Simulation summary

* Sn2S3Se (space group Cm), Cm order with 42% unlike pairs: MACE-MPA-0 (machine-learned potential) (remark: doubtful: it includes the strain energy of another functional's geometry) E − E(Cm order, 33% unlike pairs) -2.087 meV atom⁻¹
* Cd3HgSe5Zn (space group Cc, no. 9): DFT (PBEsol) E − E(Cm order, 33% unlike pairs) -3.420 meV atom⁻¹
* Sn4S5Se3 (space group Cm), Cm order with 46% unlike pairs: PBE+D3(BJ) E − E(Cm order, 33% unlike pairs) -1.208 meV atom⁻¹
* Ge4Si3Sn (space group Cm, no. 8), Cm ordering, 42% unlike pairs: DFT (PBE) E − E(Cm order, 33% unlike pairs) -0.371 meV atom⁻¹